Relaxed structures from a DFT study of interstitial H at the 30° Shockley partial in C (Fd-3m)

They can include metastable forms and reference structures, such as a clean host or a free molecule. Learned potentials proposed many of the starting structures, and made any amorphous part.

The defect in the dipole's cell (C576H, charge -1), relaxed in r2SCAN:
577
Lattice="13.4648 -12.3769 0.6472 12.7765 12.3769 -0.4994 0 0 10.0687" pbc="T T T"
C 7.857 5.922 -0.175
C 10.813 3.853 -0.056
C 16.621 4.381 -0.076
C 12.256 5.91 -0.053
C 16.61 5.912 -0.086
C 9.328 6.433 -0.108
C 18.055 6.431 -0.129
C 9.341 7.986 -0.089
C 9.402 1.784 -0.024
C 13.775 1.8 0.011
C 10.848 2.311 -0.017
C 15.211 2.32 -0.012
C 15.181 3.86 -0.044
C 12.267 4.368 -0.044
C 13.711 6.422 -0.049
C 13.719 7.962 -0.034
C 10.817 8.49 -0.039
C 15.17 8.471 -0.043
C 10.856 10.033 0.011
C 15.193 10.01 -0.006
C 12.329 10.547 0.036
C 8.116 -0.292 0.133
C 12.398 -0.261 0.085
C 9.508 0.238 0.076
C 8.142 -1.854 0.206
C 18.382 -4.357 0.307
C 6.736 -3.943 0.311
C 6.735 -2.456 0.303
C 5.28 -4.43 0.374
C 19.857 -3.826 0.376
C 19.861 -2.252 0.356
C 3.852 -1.86 0.469
C 21.387 -1.772 0.596
C 3.885 -0.281 0.561
C 2.505 0.251 0.625
C 2.629 1.816 0.743
C 25.877 -0.262 0.769
C 21.532 -0.222 0.808
C 24.456 0.266 0.804
C 4.13 2.318 0.805
C 20.233 0.412 0.948
C 4.162 3.865 0.864
C 20.242 1.879 1.035
C 21.668 2.378 0.973
C 21.681 3.903 1.001
C 5.644 4.361 0.978
C 7.121 6.451 1.046
C 8.607 3.845 1.139
C 18.79 4.405 1.109
C 18.783 5.927 1.108
C 6.026 -0.437 1.202
C 18.93 -0.209 1.246
C 7.183 1.746 1.155
C 15.952 1.81 1.248
C 8.638 2.296 1.187
C 17.382 2.335 1.201
C 13.003 3.854 1.224
C 17.354 3.873 1.171
C 10.07 4.367 1.179
C 14.45 4.37 1.214
C 10.062 5.915 1.169
C 14.438 5.908 1.205
C 11.526 6.426 1.2
C 15.886 6.421 1.185
C 11.538 7.971 1.219
C 15.889 7.954 1.195
C 13.001 8.48 1.236
C 14.578 -0.255 1.334
C 11.658 0.252 1.333
C 16.01 0.266 1.304
C 11.594 1.795 1.266
C 13.037 2.313 1.258
C 13.036 10.023 1.279
C 14.493 10.537 1.28
C 11.746 -10.544 1.386
C 13.205 -10.029 1.388
C 13.239 -8.486 1.43
C 14.702 -7.974 1.447
C 13.235 -3.859 1.44
C 13.201 -2.318 1.407
C 10.288 -1.816 1.417
C 14.644 -1.799 1.398
C 10.227 -0.272 1.36
C 7.347 0.203 1.351
C 10.349 -7.963 1.468
C 10.353 -6.43 1.479
C 14.713 -6.429 1.465
C 11.8 -5.914 1.46
C 16.178 -5.917 1.496
C 11.788 -4.376 1.45
C 16.17 -4.368 1.485
C 8.886 -3.884 1.495
C 17.634 -3.843 1.524
C 8.861 -2.346 1.464
C 17.605 -2.293 1.473
C 6.009 -1.909 1.55
C 19.065 -1.739 1.496
C 19.119 -6.448 1.62
C 7.456 -5.94 1.559
C 7.451 -4.419 1.555
C 20.596 -4.358 1.688
C 4.557 -3.917 1.657
C 4.573 -2.393 1.672
C 22.078 -3.862 1.803
C 4.738 0.214 1.794
C 22.11 -2.312 1.863
C 23.609 -1.815 1.927
C 1.784 -0.271 1.865
C 0.367 0.259 1.902
C 23.719 -0.252 2.052
C 22.32 0.28 2.107
C 4.865 1.766 2.059
C 22.368 1.844 2.194
C 6.386 2.249 2.303
C 6.385 3.826 2.286
C 19.512 3.905 2.347
C 20.96 4.411 2.288
C 7.856 5.922 2.342
H 20.185 0.355 2.397
C 19.522 2.399 2.362
C 7.858 4.357 2.357
C 16.625 4.378 2.44
C 16.613 5.911 2.43
C 9.328 6.434 2.409
C 18.058 6.43 2.387
C 9.34 7.988 2.429
C 18.162 0.285 2.538
C 9.394 1.782 2.496
C 13.78 1.8 2.527
C 18.113 1.833 2.461
C 10.845 2.308 2.501
C 15.217 2.318 2.504
C 10.811 3.852 2.461
C 15.184 3.858 2.472
C 12.267 4.368 2.473
C 12.256 5.91 2.464
C 13.712 6.422 2.468
C 13.721 7.963 2.483
C 10.816 8.49 2.479
C 15.175 8.473 2.473
C 10.853 10.034 2.531
C 15.206 10.015 2.508
C 13.912 -10.55 2.632
C 12.405 -0.261 2.6
C 16.752 -0.242 2.581
C 9.468 0.24 2.606
C 13.838 0.256 2.58
C 12.326 10.547 2.555
C 11.037 -10.02 2.672
C 15.386 -10.035 2.656
C 11.066 -8.48 2.708
C 15.424 -8.492 2.706
C 12.518 -7.969 2.699
C 12.527 -6.428 2.714
C 13.982 -5.914 2.718
C 9.617 -4.39 2.741
C 13.972 -4.372 2.709
C 11.056 -3.866 2.709
C 15.426 -3.856 2.721
C 11.026 -2.326 2.677
C 15.392 -2.313 2.681
C 8.119 -1.836 2.727
C 12.461 -1.805 2.654
C 16.841 -1.785 2.686
C 8.025 -0.301 2.661
C 16.899 -7.987 2.755
C 8.183 -6.445 2.792
C 16.912 -6.434 2.774
C 9.627 -5.923 2.751
C 18.383 -5.92 2.841
C 18.382 -4.356 2.824
C 6.717 -3.901 2.832
C 6.702 -2.355 2.823
C 5.278 -4.422 2.891
C 19.857 -3.822 2.895
C 19.859 -2.246 2.88
C 3.886 -1.859 2.982
C 21.395 -1.77 3.124
C 3.99 -0.301 3.065
C 2.552 0.246 3.124
C 25.871 -0.262 3.291
C 24.45 0.266 3.33
C 2.641 1.811 3.254
C 4.135 2.31 3.317
C 21.578 -0.223 3.382
C 4.165 3.862 3.378
C 20.247 0.418 3.508
C 21.671 2.387 3.504
C 21.684 3.908 3.523
C 5.645 4.36 3.493
C 20.244 1.902 3.601
C 18.79 4.403 3.632
C 18.783 5.926 3.626
C 7.121 6.45 3.563
C 7.161 1.739 3.682
C 8.631 2.29 3.706
C 17.379 2.335 3.725
C 8.603 3.842 3.657
C 13.004 3.854 3.74
C 17.353 3.873 3.691
C 10.069 4.365 3.696
C 14.45 4.369 3.73
C 10.061 5.914 3.686
C 14.438 5.907 3.721
C 11.527 6.425 3.717
C 15.885 6.42 3.701
C 11.539 7.969 3.735
C 15.888 7.952 3.712
C 18.938 -0.212 3.839
C 11.661 0.251 3.841
C 16.01 0.265 3.828
C 11.595 1.795 3.781
C 15.951 1.809 3.769
C 13.037 2.313 3.773
C 13.003 8.48 3.752
C 13.038 10.023 3.793
C 14.497 10.537 3.793
C 11.743 -10.544 3.906
C 13.203 -10.028 3.906
C 13.237 -8.485 3.947
C 13.201 -2.318 3.924
C 10.289 -1.816 3.928
C 14.643 -1.8 3.916
C 10.234 -0.271 3.867
C 14.578 -0.256 3.854
C 7.27 0.202 3.935
C 10.35 -7.961 3.987
C 14.701 -7.973 3.964
C 10.354 -6.429 3.997
C 14.713 -6.429 3.982
C 11.8 -5.914 3.977
C 16.177 -5.917 4.013
C 11.788 -4.376 3.968
C 16.169 -4.368 4.003
C 8.887 -3.885 4.006
C 13.235 -3.859 3.958
C 17.633 -3.844 4.043
C 8.863 -2.346 3.975
C 17.604 -2.296 3.995
C 19.068 -1.745 4.034
C 19.119 -6.449 4.136
C 7.457 -5.941 4.067
C 7.451 -4.42 4.061
C 20.594 -4.358 4.207
C 4.553 -3.92 4.178
C 4.563 -2.4 4.207
C 5.984 -1.906 4.16
C 22.077 -3.863 4.323
C 22.107 -2.313 4.387
C 23.607 -1.815 4.45
C 1.797 -0.271 4.37
C 4.66 0.22 4.377
C 0.378 0.258 4.407
C 5.971 -0.434 4.524
C 23.715 -0.252 4.586
C 4.844 1.776 4.588
C 22.295 0.287 4.651
C 22.365 1.85 4.722
C 6.378 2.26 4.824
C 6.382 3.829 4.805
C 20.959 4.416 4.809
C 19.527 2.379 4.895
C 19.513 3.905 4.876
C 7.858 4.358 4.874
C 7.857 5.921 4.859
C 16.611 5.912 4.946
C 9.329 6.432 4.926
C 18.055 6.43 4.903
C 9.342 7.984 4.945
C 9.402 1.784 5.01
C 13.776 1.8 5.044
C 18.112 1.834 4.983
C 10.848 2.31 5.016
C 15.212 2.319 5.021
C 10.813 3.853 4.977
C 15.181 3.859 4.989
C 12.267 4.368 4.989
C 16.621 4.381 4.957
C 12.256 5.909 4.981
C 13.711 6.421 4.984
C 13.72 7.961 5
C 10.818 8.487 4.995
C 15.17 8.471 4.99
C 10.859 10.03 5.046
C 15.194 10.01 5.027
C 13.917 -10.551 5.145
C 12.398 -0.262 5.117
C 16.754 -0.243 5.105
C 9.508 0.238 5.11
C 13.831 0.256 5.097
C 18.181 0.287 5.067
C 12.333 10.545 5.07
C 11.039 -10.02 5.193
C 15.389 -10.036 5.17
C 11.066 -8.479 5.227
C 15.425 -8.493 5.221
C 12.519 -7.968 5.217
C 12.527 -6.428 5.231
C 13.982 -5.914 5.235
C 13.971 -4.373 5.226
C 11.055 -3.865 5.226
C 15.425 -3.856 5.238
C 11.023 -2.325 5.194
C 15.39 -2.313 5.199
C 8.142 -1.854 5.239
C 12.458 -1.805 5.171
C 16.839 -1.787 5.206
C 8.116 -0.292 5.167
C 16.9 -7.989 5.271
C 8.181 -6.437 5.311
C 16.912 -6.436 5.29
C 9.626 -5.92 5.268
C 9.615 -4.387 5.258
C 18.38 -4.359 5.343
C 6.736 -3.943 5.344
C 6.735 -2.456 5.336
C 18.383 -5.923 5.358
C 5.28 -4.43 5.406
C 19.855 -3.827 5.416
C 19.852 -2.253 5.4
C 3.852 -1.859 5.502
C 21.377 -1.769 5.644
C 3.887 -0.281 5.594
C 2.507 0.251 5.658
C 25.887 -0.263 5.802
C 24.473 0.264 5.84
C 2.63 1.816 5.777
C 4.13 2.318 5.839
C 21.514 -0.215 5.908
C 4.162 3.865 5.898
C 21.67 2.387 6.028
C 21.682 3.91 6.042
C 5.644 4.36 6.012
C 18.784 4.42 6.147
C 18.78 5.935 6.142
C 7.122 6.448 6.08
C 6.027 -0.436 6.235
C 7.183 1.746 6.189
C 20.229 1.909 6.151
C 8.638 2.296 6.221
C 17.372 2.343 6.239
C 8.607 3.844 6.173
C 17.348 3.88 6.206
C 10.07 4.366 6.213
C 14.449 4.37 6.247
C 10.063 5.914 6.203
C 14.437 5.908 6.238
C 11.527 6.425 6.234
C 15.885 6.422 6.218
C 15.889 7.955 6.228
C 15.998 0.266 6.343
C 11.593 1.795 6.3
C 15.945 1.812 6.284
C 13.035 2.313 6.291
C 13.002 3.855 6.258
C 11.539 7.968 6.253
C 13.003 8.479 6.27
C 13.039 10.022 6.313
C 14.495 10.537 6.314
C 11.754 -10.543 6.421
C 13.209 -10.028 6.422
C 13.199 -2.318 6.441
C 14.64 -1.8 6.433
C 10.227 -0.272 6.394
C 14.571 -0.256 6.368
C 18.89 -0.206 6.356
C 7.347 0.203 6.385
C 11.657 0.252 6.366
C 13.24 -8.485 6.464
C 10.351 -7.96 6.505
C 14.703 -7.974 6.481
C 10.354 -6.428 6.514
C 14.713 -6.43 6.499
C 11.801 -5.913 6.494
C 16.177 -5.918 6.531
C 11.788 -4.376 6.485
C 16.168 -4.37 6.52
C 8.886 -3.883 6.529
C 13.234 -3.859 6.475
C 8.861 -2.345 6.498
C 17.598 -2.299 6.514
C 10.287 -1.816 6.451
C 19.056 -1.748 6.549
C 20.217 0.436 6.475
C 7.455 -5.935 6.593
C 7.45 -4.416 6.589
C 17.631 -3.847 6.561
C 6.009 -1.909 6.584
C 19.118 -6.45 6.654
C 20.596 -4.363 6.723
C 4.557 -3.916 6.69
C 4.573 -2.393 6.705
C 22.08 -3.868 6.836
C 4.739 0.214 6.828
C 22.112 -2.321 6.896
C 1.789 -0.271 6.899
C 0.375 0.258 6.935
C 23.616 -1.82 6.958
C 23.744 -0.256 7.077
C 22.356 0.275 7.141
C 4.865 1.766 7.094
C 22.389 1.853 7.232
C 6.386 2.248 7.338
C 6.385 3.825 7.321
C 20.959 4.424 7.325
C 19.505 2.451 7.396
C 19.5 3.94 7.387
C 7.859 4.356 7.391
C 7.857 5.92 7.376
C 9.329 6.432 7.443
C 18.055 6.438 7.421
C 9.393 1.782 7.53
C 18.094 1.85 7.495
C 10.845 2.308 7.535
C 15.21 2.321 7.539
C 10.811 3.852 7.495
C 15.18 3.861 7.506
C 12.266 4.368 7.507
C 16.62 4.384 7.474
C 12.256 5.91 7.498
C 16.61 5.916 7.464
C 13.712 6.422 7.502
C 9.342 7.984 7.462
C 13.721 7.963 7.517
C 10.818 8.487 7.512
C 15.175 8.473 7.508
C 15.207 10.015 7.543
C 12.401 -0.261 7.634
C 16.723 -0.241 7.622
C 9.468 0.24 7.641
C 13.83 0.257 7.614
C 18.12 0.286 7.568
C 13.775 1.801 7.561
C 10.857 10.03 7.563
C 12.33 10.545 7.587
C 13.917 -10.55 7.666
C 11.05 -10.017 7.706
C 15.388 -10.035 7.69
C 11.071 -8.477 7.742
C 15.425 -8.491 7.74
C 12.522 -7.967 7.733
C 12.528 -6.427 7.748
C 13.971 -4.373 7.744
C 11.056 -3.865 7.744
C 11.025 -2.325 7.711
C 15.387 -2.314 7.716
C 12.459 -1.805 7.688
C 16.832 -1.787 7.723
C 8.025 -0.301 7.695
C 16.9 -7.987 7.79
C 8.183 -6.437 7.828
C 16.912 -6.435 7.809
C 9.628 -5.919 7.785
C 13.983 -5.914 7.752
C 9.617 -4.387 7.776
C 15.424 -3.856 7.756
C 8.119 -1.835 7.761
C 18.383 -5.922 7.875
C 5.276 -4.417 7.925
C 18.382 -4.359 7.86
C 6.716 -3.898 7.867
C 19.858 -3.829 7.93
C 6.702 -2.354 7.858
C 19.86 -2.26 7.911
C 3.887 -1.859 8.017
C 21.399 -1.778 8.147
C 3.991 -0.301 8.1
C 2.553 0.246 8.159
C 20.264 0.433 8.248
C 25.879 -0.263 8.322
C 2.642 1.811 8.289
C 21.587 -0.223 8.359
C 24.466 0.264 8.357
C 4.135 2.31 8.352
C 4.165 3.862 8.413
C 21.679 2.392 8.525
C 5.645 4.359 8.528
C 20.251 1.909 8.575
C 21.686 3.913 8.553
C 7.122 6.448 8.597
C 7.161 1.739 8.716
C 8.631 2.29 8.741
C 8.603 3.842 8.692
C 17.347 3.881 8.724
C 10.069 4.365 8.731
C 18.782 4.424 8.665
C 10.062 5.914 8.72
C 18.779 5.937 8.66
C 15.884 6.421 8.737
C 15.887 7.952 8.748
C 18.957 -0.2 8.8
C 11.594 1.796 8.816
C 15.942 1.813 8.802
C 13.036 2.314 8.809
C 17.369 2.343 8.756
C 13.003 3.855 8.775
C 14.448 4.37 8.765
C 14.437 5.908 8.756
C 11.527 6.425 8.752
C 11.539 7.969 8.77
C 13.003 8.48 8.787
C 13.038 10.023 8.828
C 14.497 10.537 8.828
C 11.753 -10.543 8.938
C 13.208 -10.027 8.94
C 10.234 -0.27 8.902
C 14.567 -0.255 8.887
C 11.66 0.252 8.876
C 15.989 0.266 8.861
C 13.24 -8.484 8.982
C 10.352 -7.958 9.02
C 14.702 -7.973 8.999
C 10.355 -6.427 9.031
C 14.713 -6.428 9.017
C 11.801 -5.913 9.012
C 16.178 -5.916 9.048
C 11.788 -4.375 9.002
C 16.17 -4.367 9.037
C 8.887 -3.883 9.041
C 13.234 -3.859 8.992
C 8.863 -2.345 9.01
C 13.199 -2.318 8.959
C 17.605 -2.29 9.026
C 10.289 -1.815 8.963
C 14.639 -1.8 8.951
C 7.27 0.202 8.97
C 7.456 -5.935 9.102
C 7.451 -4.417 9.096
C 17.635 -3.842 9.076
C 19.076 -1.738 9.052
C 19.119 -6.45 9.171
C 20.596 -4.362 9.24
C 4.553 -3.919 9.214
C 4.563 -2.4 9.243
C 5.984 -1.906 9.195
C 22.079 -3.866 9.354
C 22.111 -2.318 9.414
C 1.796 -0.272 9.406
C 4.659 0.22 9.412
C 0.376 0.258 9.443
C 23.61 -1.817 9.476
C 5.97 -0.433 9.559
C 23.719 -0.252 9.594
C 22.306 0.28 9.644
C 4.844 1.776 9.623
C 22.369 1.846 9.742
C 6.382 3.829 9.839
C 20.959 4.416 9.838
C 6.378 2.26 9.858
C 19.526 2.391 9.888
C 19.511 3.91 9.888
C 7.858 4.358 9.909
C 18.113 1.836 10
C 16.746 -0.239 10.118
C 13.83 0.257 10.133
C 18.174 0.29 10.057
C 13.917 -10.551 10.18
C 11.04 -10.021 10.221
C 15.389 -10.037 10.205
C 11.023 -2.325 10.229
C 15.391 -2.312 10.231
C 12.458 -1.805 10.206
C 16.839 -1.783 10.234
C 11.067 -8.48 10.259
C 15.425 -8.492 10.256
C 12.52 -7.968 10.25
C 16.9 -7.988 10.306
C 8.181 -6.437 10.344
C 12.528 -6.428 10.265
C 16.912 -6.435 10.325
C 9.626 -5.919 10.302
C 13.983 -5.914 10.27
C 9.615 -4.387 10.293
C 13.972 -4.372 10.261
C 11.055 -3.865 10.261
C 15.426 -3.855 10.272
C 18.383 -5.922 10.392
